A neutral missing Ca atom in Ca₂InPd [P4/mmm] (32-atom cell) was studied in DFT-HSE06, where its N(E) within ~0.4 eV of EF equals 0.386 states/eV per atom. Within DFT-HSE06, the (110) surface of HfH2Se2 [C2/m] (13.2 Å film) is found to have a geometric slab thickness excluding atomic radii of 12.44 Å and a minimum atomic pair distance r_min of 0.745 Å.